compound, space group, case, method, remark, result
Ca5PtCd2, Fmmm, -, r2SCAN, -, ΔHf -0.49 eV atom⁻¹
PbAu2O2, C2/c, -, HSE06, -, calculated direct gap Eg^dir 1.71 eV
LuGaAl, Pnma, nonmagnetic calculation, r2SCAN, -, ΔHf -0.59 eV atom⁻¹
CuCrF8, P-1, -, r2SCAN+U, the magnetic order is undecided, net magnetic moment μ 0.00 Bohr magnetons per atom